First-principles data

DFT (r2SCAN) gives Mg$_2$ZnHg$_3$O$_6$ (space group C2/m) an electron effective mass of 0.45 electron masses.

mBJ gives SiGe5N8 (space group Pm) an electron effective mass of 0.33 electron masses.

DFT (r2SCAN) gives ordered Mg$_2$Cd$_{0.5}$Hg$_{0.5}$SnSe$_4$ (space group Pm) (on the lattice of Mg4CdHgZn2Se8) (remark: doubtful: a control may not isolate what it is meant to, or may not be quite as described) an electron effective mass of 0.24 electron masses.

DFT (r2SCAN) predicts that Ag$_2$BiSbO$_4$ (space group C2) has an electron effective mass of 0.72 electron masses.

DFT (r2SCAN) gives Ca2ZrSnS6 (space group P21/c) (+0.8% biaxial strain in the (001) plane) an electron effective mass of 0.50 electron masses.

DFT (r2SCAN) gives boron arsenide (space group P4$_2$/mnm) an electron effective mass of 0.37 electron masses.

DFT (r2SCAN) gives ordered Ga$_{0.75}$Al$_{0.125}$In$_{0.125}$As$_{0.875}$Sb$_{0.125}$ (space group Cm) (-1.5% uniaxial strain along [001], other dimensions held) an electron effective mass of 0.07 electron masses.

GLLB-SC gives nitrogen (space group P6$_3$/mmc) (+2% biaxial strain in the (0001) plane, other dimensions held) (remark: doubtful: the differences between the cells may be largely numerical noise or rounding) an electron effective mass of 2.21 electron masses.

PBEsol+D3(BJ) predicts that C$_{10}$H$_{14}$N$_4$O$_3$ (space group P$\bar{1}$) has an electron effective mass of 1.68 electron masses.

r2SCAN+rVV10 predicts that PbSnS$_2$ (space group Amm2) (+2% biaxial strain in the (001) plane, other dimensions held) (remark: doubtful: the k-points may have missed a band edge, or a crossing of bands) has an electron effective mass of 0.23 electron masses.

DFT-PBEsol predicts that ordered CuIn$_{0.5}$Ga$_{0.5}$S$_2$ (space group I$\bar{4}$2m) (at 3 GPa) has an electron effective mass of 0.09 electron masses.

BEEF-vdW gives ordered Y$_2$Hf$_{1.5}$Zr$_{1.5}$O$_9$ (space group Cm) (at 2.5 GPa) (remark: doubtful) an electron effective mass of 1.03 electron masses.

DFT (r2SCAN) gives Rb$_2$LaReN$_4$ (space group I$\bar{4}$) an electron effective mass of 0.70 electron masses.

LAK predicts that In$_3$AlGa$_2$P$_3$Sb$_3$ (space group P31m) has an electron effective mass of 0.12 electron masses.

DFT (LDA) predicts that C$_8$H$_2$Cl$_4$O$_4$ (space group C2/m) (at 4.5 GPa) (remark: doubtful) has an electron effective mass of 1.80 electron masses.

DFT (r2SCAN) predicts that Ba$_2$Bi$_2$O$_5$ (space group P2$_1$/c) (-0.75% uniaxial strain along [010]) has an electron effective mass of 0.60 electron masses.

HSE06+D3(BJ) predicts that C$_3$H$_3$N$_7$O$_3$ (space group P$\bar{1}$) (remark: doubtful) has an electron effective mass of 7.21 electron masses.

r2SCAN+D3(BJ) gives C$_2$HCl$_5$ (space group Pnma) (at 1.5 GPa) an electron effective mass of 2.04 electron masses.

TASK predicts that C6H12N2S4 (space group P-1) (at 4 GPa) has an electron effective mass of 0.43 electron masses.

DFT (r2SCAN) gives MgV$_2$O$_5$ (space group Cmcm) (+1.2% uniaxial strain along [001]) (remark: doubtful) an electron effective mass of 2.63 electron masses.

HSE06+D3(BJ) gives C$_8$H$_{14}$O$_4$ (space group P1) (at 0.5 GPa) (remark: doubtful) an electron effective mass of 5.25 electron masses.

DFT (r2SCAN) gives Ag2HfSO6 (space group Fm-3m) (at 5 GPa) an electron effective mass of 0.34 electron masses.

optPBE-vdW predicts that C$_{12}$H$_{12}$F$_{12}$ (space group P$\bar{1}$) has an electron effective mass of 2.30 electron masses.

r2SCAN+D3(BJ) predicts that ordered Cs$_{0.5}$Rb$_{1.5}$PBr$_5$ (space group Pmm2) (at 1 GPa) (remark: doubtful) has an electron effective mass of 0.56 electron masses.

rVV10 gives C7Cl5N (space group Pc) an electron effective mass of 2.34 electron masses.

DFT-PBEsol predicts that zinc-blende BP (space group F-43m) has an electron effective mass of 0.31 electron masses. When BP (F-43m) is measured, the electron mass is 0.67 m_e (zincblende, 300 K).

MS-PBEl gives digallium pentatelluride (space group I4/m) an electron effective mass of 0.20 electron masses.

DFT (LDA) predicts that C$_{12}$H$_{12}$S$_4$ (space group P2$_1$/c) (at 6 GPa) has an electron effective mass of 3.24 electron masses.

hybrid DFT (HSE06) gives magnesium silicon nitride (space group Cm) (on the lattice of MgGeN2) an electron effective mass of 0.30 electron masses.

DFT-PBEsol predicts that MgSiO3 (space group P21/c) (+3% biaxial strain in the (100) plane, other dimensions held) has an electron effective mass of 0.42 electron masses.

GAM predicts that C$_7$H$_{10}$O$_5$ (space group P1) (remark: doubtful) has an electron effective mass of 5.15 electron masses.

hybrid DFT (HSE06) gives PbZn$_2$O$_3$ (space group Immm) an electron effective mass of 0.81 electron masses.